{"compound": "BaSe2O5", "space_group": "C2/c", "system": "sheet, 2 monolayers", "method": "r2SCAN+D3(BJ)", "E_vac − E_VBM [eV]": 6.49}
{"compound": "Y2SSe2", "space_group": "C2/m", "method": "mBEEF", "formation energy [eV/atom]": -2.20}
{"compound": "PdBiAs", "space_group": "P213", "system": "(001) surface, 9.5 Å film", "method": "r2SCAN+SOC", "WF [eV]": 4.52}
{"compound": "VCoNi2Si5(100) slab", "space_group": "Imm2", "system": "film thickness 3.8 Å", "method": "r2SCAN+rVV10", "E_vac − E_VBM [eV]": 4.62}
{"compound": "Zr6SeS3", "space_group": "Amm2", "method": "PBEsol", "average volume per atom [Å³/atom]": 19.2}
{"compound": "Ga7PAs2Sb4", "space_group": "Imm2", "system": "neutral Sb vacancy (VSb) (site 1 of 4), 28-atom host supercell, chemical potentials taken from the elemental phases", "method": "SevenNet-l3i5 (machine-learned potential)", "defect formation enthalpy ΔH_f [eV]": 2.04}
{"compound": "Sc4Al4SO11", "space_group": "P1", "system": "middle one of the dopant pairs", "method": "r2SCAN", "pair interaction energy E_int (negative values indicate attraction) [eV]": -0.695}
{"compound": "La6IrCo", "space_group": "R-3", "method": "SG4", "near-Fermi-level density of states (DOS, window half-width ≈ 0.4 eV) [states/eV per atom]": 1.165}
{"compound": "Cs3MnO3", "space_group": "P1", "system": "Rb dopant on a Cs site (RbCs) (5-fold site), site fraction 1/12", "method": "r2SCAN", "M_tot per cell [μB]": 0.000, "largest local magnetic moment (spin contribution) [μB]": 3.173}
{"compound": "YScAgIn", "space_group": "F-43m", "system": "neutral In-on-Ag antisite, 32-atom cell, from the pure elements", "method": "vdW-DF3-opt1", "remark": "doubtful: it includes the strain energy of another functional's geometry", "defect formation enthalpy ΔH_f [eV]": -0.25}
{"compound": "LaCoN3(100) slab", "space_group": "P-1", "system": "film thickness 8.1 Å", "method": "r2SCAN", "E_vac − E_VBM [eV]": 2.86}
{"compound": "BaSrAl4", "space_group": "F-43m", "system": "Ca dopant on a Sr site (CaSr), site fraction 1/4", "method": "SG4", "near-Fermi-level density of states (DOS, window half-width ≈ 0.4 eV) [states/eV per atom]": 0.512}
{"compound": "Pt4NiAg", "space_group": "P4/mmm", "system": "(110) surface, 5.8 Å film", "method": "r2SCAN", "calculated band gap [eV]": 0.00}
{"compound": "Sr4CaCdAl14", "space_group": "I-42m", "method": "TPSS", "near-Fermi-level density of states (DOS, window half-width ≈ 0.4 eV) [states/eV per atom]": 0.352}
{"compound": "CsSrCl3", "space_group": "P4/mbm", "method": "r2SCAN", "Hill shear modulus [GPa]": 10.38, "Young's modulus E in the Hill approximation [GPa]": 27.02, "second-order elastic constant C11 [GPa]": 30.56, "second-order elastic constant C12 [GPa]": 17.92, "second-order elastic constant C13 [GPa]": 13.95, "second-order elastic constant C33 [GPa]": 56.09}
{"compound": "LiCa2NSe", "space_group": "P4/mmm", "system": "neutral Li-on-Ca antisite, 40-atom cell", "method": "HSE06", "calculated max. energy gap near E_F [eV]": 1.899, "calculated E_LUMO − E_HOMO [eV]": 0.000}
{"compound": "MgLaCu", "space_group": "P-62m", "system": "neutral La-on-Cu antisite (9-fold site), 27-atom cell, from the pure elements", "method": "r2SCAN", "defect formation enthalpy ΔH_f [eV]": 1.20}
{"compound": "GaSb(100) slab", "space_group": "I-4m2", "system": "film thickness 10.9 Å", "lab value": "GaSb (F-43m): work function = 4 eV (single crystal, (100) face, p-type)", "method": "HSEsol", "WF [eV]": 4.54}
{"compound": "K2Cd3SnP4(010) slab", "space_group": "Cm", "system": "film thickness 8.6 Å", "method": "r2SCAN", "nearest-neighbor distance averaged over all atoms [Å]": 2.667, "film thickness measured between the outermost atomic centers [Å]": 6.961, "shortest interatomic distance [Å]": 2.462}
{"compound": "Ti6RhCu(100) slab", "space_group": "I4/mmm", "system": "film thickness 10.6 Å", "method": "PET-MAD-S 1.6 (machine-learned potential)", "surface formation energy [J/m^2]": 2.05}
{"compound": "HCuOF", "space_group": "P2_1/c", "method": "r2SCAN+D4", "largest local magnetic moment (spin contribution) [μB]": 0.719}
{"compound": "Zr5In3", "space_group": "Cmmm", "method": "HSE06", "formation energy [eV/atom]": -0.29}
{"compound": "ZnAlNO", "space_group": "Pca2_1", "method": "MACE-MPA-0 (machine-learned potential)", "lowest zone-center optical phonon frequency (negative if imaginary) [cm⁻¹]": 117.5}
{"compound": "WCo(10-10) slab", "space_group": "R-3m", "system": "film thickness 3.9 Å", "method": "r2SCAN", "magnetic moment per atom [Bohr magnetons per atom]": 0.75}